Within r2SCAN + spin-orbit coupling, cubic As1 Br3 Ca3 (Pm$\bar{3}$m) is found to have a S (undoped, 900 K) of -185 μV K⁻¹.
triclinic F2 Ge2 O3 (P$\bar{1}$) (temperature: 600 K) was studied in r2SCAN, where its intragranular κ$_{lat}$ along the a axis (grain size 100 nm) equals 3.5 W m-1 K-1, its b-axis lattice thermal conductivity of a single 100 nm grain equals 4.0 W m-1 K-1 and its κ$_{L}$ along c in a single 100 nm grain equals 3.5 W m-1 K-1.
Within r2SCAN, tetragonal copper magnesium aluminum oxide CuMg$_{14}$AlO$_{16}$ (P4/mmm) (temperature: 600 K) is found to have a cubic anharmonic force as a percentage of the harmonic force at classical thermal displacements of 18 and a four-phonon percentage of the total scattering rate of heat-carrying phonons of 22.
BaCaZnP2 (Cmc21) was studied in r2SCAN+rVV10, where its u$_{rms}$(Ba) along a at 298 K equals 0.099 Å, its rms displacement of Ba along the b axis at 298 K equals 0.114 Å, its r.m.s. amplitude of thermal vibration of Ba along the c-axis at T = 298 K equals 0.100 Å, its u$_{rms}$(Ca) along a at 298 K equals 0.097 Å, its rms displacement of Ca along the b axis at 298 K equals 0.105 Å and its r.m.s. amplitude of thermal vibration of Ca along the c-axis at T = 298 K equals 0.119 Å.